DFT results

Calculations on the Fe3AlGe (10-11) surface [R-3m] (film thickness 4.2 Å) with PBEsol yield a density of states within about 0.2 eV of the Fermi energy of 1.020 states/eV per atom, a spin polarisation in the vicinity of the Fermi level of -40.93 % and a largest local spin magnetic moment μ_spin of 2.067 μB.
With r2SCAN, we obtain for a neutral vacancy on the zinc sublattice in Mg3Cd2ZnS6 [P3m1] (48-atom supercell, referenced to the pure elements) a formation enthalpy of 4.71 eV.
With r2SCAN, we obtain for a neutral vacancy on the gallium sublattice (next to 3 As and 1 P) in Ga3AlPAs3 [P3m1] (32-atom supercell, referenced to the pure elements) (remark: doubtful) a formation enthalpy of 3.78 eV.
Calculations on a neutral N vacancy in ScNiNO [Pmmm] (32-atom cell) with PBEsol yield an average outward displacement of the defect's nearest neighbors of 0.031 angstrom and a maximum atomic displacement in the host lattice of 0.150 angstrom.
Calculations on CsTl2NbTe4 [I-42m] with r2SCAN yield a calculated band-gap energy of 1.80 eV.
With MACE-MPA-0 (machine-learned potential), we obtain for Ti6Co5Cu [Immm] a G_VRH of 36.06 GPa, a modulus of elasticity (Hill average) of 100.4 GPa, a Hill-averaged Poisson ratio of 0.393, a longitudinal sound speed in the polycrystalline material of 5.540 km s⁻¹, a polycrystalline transverse sound velocity of 2.328 km s⁻¹ and a Debye temperature (elastic) of 329.8 K.
Calculations on CrZr2TaC4 [Cmmm] with HSE06 yield a density of states within about 0.4 eV of the Fermi energy of 0.134 states/eV per atom, a spin polarisation in the vicinity of the Fermi level of 21.28 % and a largest local spin magnetic moment μ_spin of 2.687 μB.
With LDA, we obtain for Sr2Si3 [Cmcm] (remark: doubtful: it includes the strain energy of another functional's geometry) an E_form of -0.53 eV/atom.
Calculations on sodium incorporated on the cobalt sublattice in Co2B [I4/mcm] (substituted fraction x = 1/16) with HSE12s (remark: doubtful: the cell isn't fully relaxed) yield a density of states within about 0.4 eV of the Fermi energy of 0.172 states/eV per atom, a spin polarisation in the vicinity of the Fermi level of 9.07 %, a total magnetization of the cell of 30.01 μB and a largest local spin magnetic moment μ_spin of 2.619 μB.
Calculations on TaRhZn2 [Cmm2] with r2SCAN+SOC yield a density of states within about 0.4 eV of the Fermi energy of 0.407 states/eV per atom.
Calculations on a (001) film of RaCrS2 (roughly 9 angstroms thick, using the ordered phase's crystallographic axes, outermost sulfur atoms replaced by selenium) with HSEsol yield a magnetic moment of 1.00 μB/atom.
Calculations on MgHfPtPd [F-43m] with revTPSS yield a density of states within about 0.4 eV of the Fermi energy of 0.542 states/eV per atom.
Calculations on BeP2 [C2/c] with HSE06 yield a calculated widest DOS gap near the Fermi level EF of 1.566 eV and a calculated energy gap between occupied and unoccupied states of 1.566 eV.
Calculations on the CoAsO4 (110) surface [Imma] (film thickness 6.0 Å) with HSE06 yield an IP of 7.80 eV.
Calculations on the (101) surface of YHf4Co5 [P4/mmm] (9.2 Å film) with r2SCAN yield a calculated band-gap energy of 0.00 eV.
Calculations on the YZrGe (100) surface [P4/nmm] (film thickness 12.4 Å) with HSE12s yield a work function Φ of 3.53 eV.